Calculations on Sc<sub>2</sub>OSe<sub>2</sub> (C2/m) with r²SCAN yield a shear modulus of 37 GPa and a Young's modulus of 95 GPa. With r²SCAN, we obtain for Ba<sub>3</sub>PtO<sub>4</sub> (I4/mmm) a shear modulus of 33 GPa and a Young's modulus of 89 GPa. With LDA, we obtain for cubic dysprosia a shear modulus of 68 GPa and a Young's modulus of 180 GPa. In the lab, Dy2O3 (Ia-3) shows a shear modulus of 64.4 GPa (Mn2O3 type, polycrystal, 298 K, resonance) and a Young's modulus of 170.5 GPa (ceramic, pore-free). Calculations on CsCuTiTe<sub>3</sub> (Cmcm) with r2SCAN+rVV10 yield a shear modulus of 19 GPa and a Young's modulus of 48 GPa. With r²SCAN, we obtain for Zn<sub>2</sub>ScSbO<sub>6</sub> (R3) a shear modulus of 84 GPa and a Young's modulus of 219 GPa. Calculations on Cr<sub>4</sub>Sb<sub>2</sub>O<sub>9</sub> (C2/c) with r2SCAN+U yield a shear modulus of 75 GPa and a Young's modulus of 187 GPa. Calculations on Sc2Zr3Ge5 (Cmcm) with r²SCAN yield a shear modulus of 66 GPa and a Young's modulus of 166 GPa. Calculations on NaGeNbO<sub>5</sub> (P2<sub>1</sub>/c) with r²SCAN yield a shear modulus of 45 GPa and a Young's modulus of 114 GPa. Calculations on ruthenium monosilicide (RuSi) (Pnma) with PBEsol yield a shear modulus of 111 GPa and a Young's modulus of 289 GPa. With r2SCAN+rVV10, we obtain for rhenium triiodide (ReI<sub>3</sub>) (P2<sub>1</sub>/m) a shear modulus of 8 GPa and a Young's modulus of 21 GPa. Calculations on LiBC<sub>8</sub> (C2/m) with r²SCAN yield a shear modulus of 95 GPa and a Young's modulus of 230 GPa. With r²SCAN, we obtain for Fe<sub>5</sub>Pt<sub>4</sub>Au (P4/mmm) a shear modulus of 81 GPa and a Young's modulus of 214 GPa. Calculations on olivine-type Mg<sub>2</sub>SiSe<sub>4</sub> with r2SCAN+rVV10 yield a shear modulus of 27 GPa and a Young's modulus of 70 GPa. Calculations on K2Nb3S6 (P63/mcm) with r²SCAN yield a shear modulus of 37 GPa and a Young's modulus of 92 GPa. With r²SCAN, we obtain for Ta<sub>2</sub>WPd (P4/nmm) a shear modulus of 66 GPa and a Young's modulus of 181 GPa. Calculations on Sr<sub>2</sub>PdO<sub>3</sub> (Immm) with r2SCAN+rVV10 yield a shear modulus of 66 GPa and a Young's modulus of 165 GPa. Calculations on Cs<sub>2</sub>Zr<sub>7</sub>Ta<sub>2</sub>C<sub>6</sub>Bi<sub>4</sub> (P-1) with r²SCAN yield a shear modulus of 29 GPa and a Young's modulus of 71 GPa. Calculations on Sc<sub>2</sub>Ti<sub>6</sub>WN<sub>9</sub> (P1) with r²SCAN yield a shear modulus of 180 GPa and a Young's modulus of 444 GPa. With r2SCAN+rVV10, we obtain for AlMoSb<sub>11</sub>As<sub>11</sub>Te<sub>36</sub> (P1) a shear modulus of 16 GPa and a Young's modulus of 39 GPa. With r2SCAN+U+rVV10, we obtain for nickel orthosilicate spinel a shear modulus of 111 GPa and a Young's modulus of 287 GPa. As measured, it has a shear modulus of 106 GPa (spinel, single crystal, 298 K). Calculations on Li3Y4AgSe2S6 (R-3m) with r²SCAN yield a shear modulus of 27 GPa and a Young's modulus of 69 GPa. Calculations on ThCr2Si2-type SrCo<sub>2</sub>Si<sub>2</sub> (I4/mmm) with r²SCAN yield a shear modulus of 67 GPa and a Young's modulus of 159 GPa. Calculations on copper(II) chromate (CuCrO<sub>4</sub>) (Cmcm) with r2SCAN+U+rVV10 yield a shear modulus of 42 GPa and a Young's modulus of 108 GPa. With r²SCAN, we obtain for Ba<sub>3</sub>Sr<sub>4</sub>Ge<sub>13</sub> (P2<sub>1</sub>/m) a shear modulus of 25 GPa and a Young's modulus of 63 GPa. Calculations on BaLa<sub>2</sub>Ni<sub>6</sub>B<sub>6</sub>C<sub>3</sub> (I4/mmm) with r²SCAN yield a shear modulus of 67 GPa and a Young's modulus of 176 GPa. Calculations on SrIn<sub>2</sub>Pb<sub>4</sub> (P-1) with r²SCAN yield a shear modulus of 10 GPa and a Young's modulus of 28 GPa. With r2SCAN+U, we obtain for AuTa<sub>16</sub>Mo<sub>7</sub>O<sub>48</sub> (P-1) a shear modulus of 81 GPa and a Young's modulus of 210 GPa. Calculations on GdAg<sub>24</sub>Al<sub>7</sub>F<sub>48</sub> (P-1) with r²SCAN yield a shear modulus of 10 GPa and a Young's modulus of 30 GPa. Calculations on nickel germanide (NiGe) (P2<sub>1</sub>3) with r²SCAN yield a shear modulus of 40 GPa and a Young's modulus of 110 GPa. Calculations on MgGeO3 (P-31c) with r²SCAN yield a shear modulus of 91 GPa and a Young's modulus of 232 GPa. Calculations on magnesium niobate (MgNb<sub>2</sub>O<sub>6</sub>) (P3) with r²SCAN yield a shear modulus of 70 GPa and a Young's modulus of 179 GPa. With r2SCAN+rVV10, we obtain for HgSn<sub>9</sub>Se<sub>18</sub> (C2/m) a shear modulus of 14 GPa and a Young's modulus of 37 GPa.